First-principles data

orthorhombic YVO₄ (yttrium vanadium oxide) (Cmcm, #63) by LDA -> relative energy vs. the I41/amd polymorph 115.1 meV/atom
orthorhombic LuVO₄ (lutetium vanadium oxide) (Cmcm, #63) by LDA -> relative energy vs. the I41/amd polymorph 100.2 meV/atom